Computed values

epsilon-indium sulphide, Co at the In position (Co_In), 1 out of 12 by HSE06 (remark: doubtful: it includes the strain energy of another functional's geometry) -> ΔE_sub 1.3 eV
orthorhombic Pt3Ge2 (space group Cmcm, No. 63), Sc at the Ge position (Sc_Ge) (7-fold site), 1 out of 12 by optPBE-vdW (remark: doubtful: it includes the strain energy of another functional's geometry) -> ΔE_sub -1.3 eV
monoclinic Zr6NbMoC8 (space group C2/m, No. 12), P at the C position (P_C) (site 2 of 4), 1 out of 24 by r²SCAN+SOC (remark: doubtful: it includes the strain energy of another functional's geometry) -> ΔE_sub 0.2 eV
orthorhombic In4Al3As7 (space group Imm2, No. 44), Te at the As position (Te_As) (next to 3 Al and 1 In), 1 out of 14 by LDA (remark: doubtful: it includes the strain energy of another functional's geometry) -> ΔE_sub 0.8 eV
antiperovskite Y3AlC, B at the C position (B_C), 1 out of 8 by LDA (remark: doubtful: it includes the strain energy of another functional's geometry) -> ΔE_sub 1.7 eV
tetragonal V5S4 (space group I4/m, No. 87), Sn at the vanadium position (Sn_V) (7-fold site), 1 out of 15 by r2SCAN -> ΔE_sub 5.2 eV
rhombohedral Ti8C5 (space group R-3m, No. 166), Si at the C position (Si_C) (site 3 of 3), 1 out of 10 by PBEsol -> ΔE_sub 3.6 eV
cubic Mg3HgTe4 (space group P-43m, No. 215), Se at the Te position (Se_Te), 1 out of 16 by r²SCAN+SOC (remark: doubtful: it includes the strain energy of another functional's geometry) -> ΔE_sub -0.6 eV
rhombohedral GeBi2Te4 (space group R-3m, No. 166), P at the Bi position (P_Bi), 1 out of 8 by r2SCAN (remark: doubtful: it includes the strain energy of another functional's geometry) -> ΔE_sub 1.2 eV
monoclinic Mg2HgSe3 (space group Cc, No. 9), Cd at the Hg position (Cd_Hg), 1 out of 6 by r2SCAN -> ΔE_sub -1.1 eV
tetragonal Pd7GaAs2 (space group I4/mmm, No. 139), Pb at the Ga position (Pb_Ga), 1 out of 5 by r2SCAN -> ΔE_sub 0.9 eV
Mg3HfIn4 (space group C2/m), Sn substituting for In, 1 in 16 by SevenNet-0 (machine-learned potential) (remark: doubtful: it relaxed to a cell whose proportions differ from the given one's by over 8%) -> ΔE_sub -0.2 eV
tetragonal CaNi4AsP2 (space group P4/mmm, No. 123), S at the P position (S_P), 1 out of 8 by HSE06 -> ΔE_sub 0.2 eV
2H-SnS2 (space group P-3m1), As substituting for S, 1 in 18 by rev-vdW-DF2 -> ΔE_sub 1.9 eV
HfZrS3Te (space group P2/m), Sc substituting for Hf (4-fold site), 1 in 4 by rVV10 -> ΔE_sub -0.3 eV
monoclinic Ti3GaC (space group C2/m, No. 12), Mg at the Ti position (Mg_Ti) (next to 1 C), 1 out of 18 by r²SCAN+rVV10 -> ΔE_sub 1.3 eV
hexagonal YGaO3 (space group P63cm, No. 185), Ta at the Ga position (Ta_Ga), 1 out of 6 by r²SCAN+rVV10 (remark: doubtful: it includes the strain energy of another functional's geometry) -> ΔE_sub -0.5 eV
monoclinic Y6AuAg5 (space group P2/m, No. 10), Ca at the Y position (Ca_Y) (14-fold site), 1 out of 12 by r²SCAN-L (remark: doubtful: it includes the strain energy of another functional's geometry) -> ΔE_sub 0.0 eV
D019 WCo3, Li at the Co position (Li_Co), 1 out of 18 by MACE-MPA-0 (machine-learned potential) -> ΔE_sub 1.4 eV
monoclinic KLaTi2O6 (space group C2/m, No. 12), N at the O position (N_O) (4-fold site), 1 out of 18 by PBEsol -> ΔE_sub 5.4 eV
hexagonal Ti3AlC2 (titanium aluminum carbide 312) (space group P63/mmc, No. 194), O at the C position (O_C), 1 out of 16 by PBEsol -> ΔE_sub -3.9 eV
SrSi2-type barium disilicide, Se at the Si position (Se_Si), 1 out of 32 by PET-OMat-S (machine-learned potential) -> ΔE_sub -0.9 eV
tetragonal K2CdTiO4 (space group I-4, No. 82), Zr at the Ti position (Zr_Ti), 1 out of 4 by r2SCAN -> ΔE_sub 0.0 eV
rhombohedral Sb2Se2Te (space group R-3m, No. 166), P at the Se position (P_Se), 1 out of 14 by rVV10 -> ΔE_sub 1.1 eV